Simulation summary

When Sr2Cu4SnAs3 (P-4m2) is calculated with r2SCAN, the interband ε2 (3 eV) is 13 and the interband ε2 (5 eV) is 7.6.
When AcTcO4F2 (P1) is calculated with r2SCAN shifted to the HSE06 gap, the refractive index at 589 nm (at 13° from b) is 1.87, the refractive index at 589 nm (at 24° from a) is 1.92 and the refractive index at 589 nm (at 37° from c) is 1.93.
We ran r2SCAN on InCuTiZr (#99) and found that its quadrupole coupling size (Ti) is 5.84 MHz, its highest NQR line (Ti) is 1.25 MHz, its field gradient Vzz (Cu) is 1.71 ×10²¹ V/m², its field gradient's asymmetry (Cu) is 0.00, its quadrupole coupling size (Cu) is 9.09 MHz and its highest NQR line (Cu) is 4.54 MHz.
We ran r2SCAN on Zn3Au2 (#164) and found that its mean Bader charge (Au) is -0.82 e and its mean Bader charge (Zn) is 0.55 e.
When Al2Cu2Ca (#139) is calculated with r2SCAN, the quadrupole coupling size (Cu) is 6.15 MHz, the highest NQR line (Cu) is 3.08 MHz, the field gradient Vzz (Al) is 0.74 ×10²¹ V/m², the field gradient's asymmetry (Al) is 0.00, the quadrupole coupling size (Al) is 2.63 MHz and the highest NQR line (Al) is 0.789 MHz.
We ran r2SCAN on RbCuSb2Se4·H2O (Pnma) and found that its electron mass (along b) is 0.13 m_e, its electron mass (along c) is 0.30 m_e and its electron mass (along a) is 0.52 m_e.
When VAg6F12 (#148) is calculated with r2SCAN, the elastic constant (C11) is 58.4 GPa, the elastic constant (C12) is 49.9 GPa, the elastic constant (C13) is 34.9 GPa, the elastic constant (C33) is 60.2 GPa, the elastic constant (C44) is 4.0 GPa and the elastic constant (C14) is 2.4 GPa.
We ran r2SCAN+rVV10 on PtHBr (#40) and found that its quadrupole coupling size (Br) is 278 MHz and its highest NQR line (Br) is 142 MHz.
We ran r2SCAN+rVV10 on GdPSeS3 (#11) and found that its elastic constant (C44) is 8.3 GPa, its elastic constant (C55) is 13.6 GPa, its elastic constant (C66) is 5.5 GPa, its elastic constant (C15) is 6.2 GPa, its elastic constant (C25) is -0.6 GPa and its elastic constant (C35) is -0.3 GPa.
When Y2PtSi3 (P6/mmm) is calculated with r2SCAN, the mean interband ε2 from 800 to 2500 nm is 15.
When NiSiF6·6H2O (#148) is calculated with r2SCAN+U+rVV10, the energy above hull is 0.0 meV/atom and the density is 2.32 g/cm³. Experiment gives it a density of 2.13 g/cm³ (trigonal).
We ran r2SCAN+rVV10 on Sr4BiAsN (Cmcm) and found that its electrons per atom (filled shells, As 4p) is 4.8, its band centre from the Fermi level (filled shells, As 4p) is -0.75 eV, its electrons per atom (filled shells, N 2p) is 4.7 and its band centre from the Fermi level (filled shells, N 2p) is -1.17 eV.
We ran HSE06 on CrBi3Se6 (#11) and found that its calculated band gap is 0.78 eV.
When Ta2TiS4 (#12) is calculated with r2SCAN, the electrons per atom (filled shells, Ti 3d) is 2.8, the band centre from the Fermi level (filled shells, Ti 3d) is -2.48 eV, the electrons per atom (filled shells, Ta 5d) is 4.0, the band centre from the Fermi level (filled shells, Ta 5d) is -3.40 eV, the electrons per atom (filled shells, S 3p) is 4.5 and the band centre from the Fermi level (filled shells, S 3p) is -4.72 eV.
We ran r2SCAN shifted to the HSE06 gap on PuLi2F6 (#162) and found that its refractive index at 589 nm (across c) is 1.54 and its refractive index at 589 nm (along c) is 1.58.
We ran r2SCAN+rVV10 on Ba3TeSe2 (Immm) and found that its shear modulus is 21.6 GPa, its Young's modulus is 54.3 GPa, its Poisson ratio is 0.26, its density is 5.02 g/cm³, its hydrostatic bulk modulus is 37.3 GPa and its universal anisotropy index is 1.2.